Computed values

[r2SCAN+rVV10] K2InSb2 [C2/m]: mean atomic volume = 40 Å³ per atom
[HSE06, of the electrons alone, at long wavelengths] La2SiO4Se [Pbcm]: birefringence = 0.013, refractive index n = 2.149
[PBEsol] SrRhPb3 [I4mm]: mass density = 9.71 g/cm^3, D(EF) = 0.39 per eV per atom
[r2SCAN] WAl5 [R-3c]: mass density = 5.83 g/cm^3, E_compound − E_competing phases = 13 meV per atom, E_coh = 4.49 eV/atom, D(EF) = 0.24 per eV per atom; vs expt.: WAl5 (δ, hexagonal, P63): density 5.71 g/cm³ (X-ray)
[phonons alone in PBEsol, at 300 K] LuAu [Cmcm]: electronic mean free path ℓ at T = 300 K = 6.8 nm
[r2SCAN+rVV10] Cs2LuBrF4 [P4/mmm]: enthalpy of formation = -3.5 eV/atom
[r2SCAN] TlCuThSe3 [Cmcm]: electronic contribution to the dielectric constant from r2SCAN = 7.75
[PBEsol] KLi4Sb4 [Immm], wavelength: 633, thickness: 10: minimum plasma energy over polarizations = 3.64 eV, reflectivity at 633 nm = 43 %, −Re(ε)/Im(ε) at a wavelength of 633 nm = 1.55, lightness in CIE L*a*b* colour space = 75, red–green coordinate a* = -5, CIE b* = -2
[r2SCAN] Na2Pb2O3 [R3c]: me* = 0.93 mₑ
[r2SCAN] RhIr2PtAl4 [P4/mmm]: net spin moment = 0.0 μ_B/atom
[linear response in PBEsol] L12 PdCu3 [Pm-3m]: total EPC strength = 0.12
[r2SCAN+rVV10] MoSe2O7 [P1]: net spin moment = 0.0 μ_B/atom
[r2SCAN] SrHfP2 [R-3m]: mean atomic volume = 23 Å³ per atom
[derived from harmonic phonons (r2SCAN+U, with PBEsol+U's Born charges)] FeO [C2/c]: r2SCAN+U lattice heat capacity per unit volume at 298 K in the harmonic approximation = 3.38 MJ/(m³·K)
[scattering in proportion to the density of states in r2SCAN with spin-orbit coupling] Hg5O3 [C2], temperature: 600, doping: 20: Seebeck coefficient at 600 K and an electron concentration of 10²⁰ cm⁻³ with a scattering rate proportional to the density of states = -114 μV K⁻¹, p-type Seebeck coefficient S (10²⁰ cm⁻³, 600 K, DOS-proportional scattering) = 296 μV K⁻¹
[r2SCAN] ThNI [P4/nmm]: electronic contribution to the dielectric constant from r2SCAN = 5.75
[r2SCAN] PtGaGe [P4/nmm]: solar absorptance αs (flat surface) = 31 %, −Re(ε)/Im(ε) at a wavelength of 800 nm = 0.85, reflectivity at 800 nm = 76 %, light transmittance τv of a layer of thickness 10 nm under daylight illumination = 30 %, ΔR between polarizations at 800 nm = 3 points
[r2SCAN] Tm2CuO4 [I4/mmm] (remark: 4f moments left out): maximum local magnetic moment = 0.48 Bohr magnetons, saturation magnetic polarisation Js = 0.00 T, energy gain of the FM state over the most stable alternative spin configuration = -46 meV per magnetic atom
[HSE06] BaGaSnH [P3m1]: calculated bandgap = 0.9 eV
[r2SCAN+rVV10] LiAgAs2Te4 [C2/m]: enthalpy of formation = -0.2 eV/atom
[DD-r2SCANH with spin-orbit coupling] K2NiSe2 [Immm]: smallest vertical gap relative to the band gap Eg, both from DD-r2SCANH = 0.57 eV
[r2SCAN] LiYH2O [P4/mbm]: slope of wavenumber versus pressure for the highest mode at the Brillouin zone centre = 12.64 cm⁻¹ per GPa, mode Grüneisen parameter γi for the highest zone-centre optical mode = 1.02, pressure coefficient of the highest-frequency Raman-active mode = 14.59 cm⁻¹ per GPa, min. mode Gruneisen parameter at Γ (wavenumbers over 50 cm⁻¹) = -0.46, B (hydrostatic compression) = 108 GPa, maximum zone-center phonon frequency without the nonanalytic correction = 1334 1/cm
[HSE06] Cd3SiO5 [R3m]: calculated bandgap = 3.1 eV
[r2SCAN, for the best-conducting or the mean polarisation] CaSn4 [I4/m]: lowest plasmon energy for the most conductive or the average polarisation = 13.01 eV